First-principles data

O diffusion along the Rh(111)/β-Si$_{3}$N$_{4}$(0001) coincidence interface (periodic interface cell with 25:3 surface cells, 30° between the lattices, Si$_{3}$N$_{4}$ strain 2% × 2%) was studied in DFT (r2SCAN) (remark: this method missed its lab check; an idealized interface), where its substitutional O energy relative to the most stable O site there equals 0.00 eV. Within DFT (r2SCAN), O diffusion along the coincidence interface of Ir(111) with N-terminated wurtzite AlN(000-1) (periodic interface cell with 4:3 surface cells, 30° between the lattices, AlN strain 1% × 1%) (remark: this method missed its lab check; an idealized interface) is found to have a substitutional O energy relative to the most stable O site there of 1.08 eV.